formula  space group  theory  net spin moment [μB/atom]
Cr2MnB4  Immm  PBEsol  0.2